Simulation summary

We ran PBEsol on hexagonal Ba-Sr-Au compound BaSrAu₁₀ (P6/mmm, No. 191) (+0.8% uniaxial strain parallel to [0001]) and found that its density is 14.42 g/cm³ and its mean transverse strain is -0.295 %.

When HgS (P63mc) (-1.5% biaxial strain in the (10-10) plane) is calculated with PBEsol, the lattice constant c is 13.39 Å, the density is 7.660 g/cm³, the mean distance to the nearest neighbour is 2.537 Å, the shortest distance from S to its first shell of neighbours is 2.536 Å, the longest distance from S to its first shell of neighbours is 2.550 Å and the strain normal to the (10-10) plane is 1.783 %. Experimentally, unstrained HgS (cinnabar, P3121) has a density of 8.09 g/cm³.